Simulation summary

formula & space group & system & functional & typical F–F NN distance [Å] & typical distance d(F–N) to the closest N atom [Å] & typical distance d(F–Zr) to the closest Zr atom [Å] & typical N–N NN distance [Å] & typical distance d(N–Zr) to the closest Zr atom [Å] & typical Zr–Zr NN distance [Å] \\
\hline
zirconium(III) nitride (ZrN) & Fm$\bar{3}$m & random substitution of nitrogen by fluorine, N-site fraction 6%, overall site fraction 2.9/100 & DFT (PBEsol) & 4.87 & 3.14 & 2.40 & 3.20 & 2.27 & 3.12 \\